DFT results

Within PET-OMat-S (machine-learned potential), In incorporated on the Mg sublattice (In(Mg)) (site 4 of 4) in ordered MgSe0.5Te0.5 (#8) (1/16 substitution) is found to have a substitutional energy of 1.99 eV.

Within r2SCAN meta-GGA, Se substituting for O (next to 4 La) in La2Zr2O7 (Fd-3m) (1 in 28) is found to have a substitutional energy of 6.90 eV.

Within r2SCAN meta-GGA, Se incorporated on the S sublattice (Se(S)) in Sc3Te2S2 (#2) (1/10 substitution) is found to have a substitutional energy of 0.45 eV.

Si incorporated on the Sn sublattice (Si(Sn)) in cubic BaSnO3 (1/8 substitution) was studied in HSE06 hybrid DFT (remark: doubtful: it includes the strain energy of another functional's geometry), where its substitutional energy equals -1.50 eV.

Au incorporated on the Hg sublattice (Au(Hg)) (next to 4 Te) in CdHg2STe2 (#44) (1/10 substitution) was studied in mBEEF (remark: doubtful: it includes the strain energy of another functional's geometry), where its substitutional energy equals 0.55 eV.

Within MACE-MPA-0+D3(BJ) (machine-learned potential), Ge incorporated on the Bi sublattice (Ge(Bi)) in barium bismuth niobium oxide Ba2BiNbO6 (#15) (1/4 substitution) (remark: doubtful) is found to have a substitutional energy of -0.28 eV.

Within HSE06 hybrid DFT, a substitutional Au impurity (Au(In)) in body-centered tetragonal In (1/32 substitution) is found to have a substitutional energy of -0.02 eV.

Within r2SCAN meta-GGA, Cs incorporated on the Sr sublattice (Cs(Sr)) in strontium silver phosphide SrAgP (#194) (1/18 substitution) (remark: doubtful) is found to have a substitutional energy of 2.33 eV.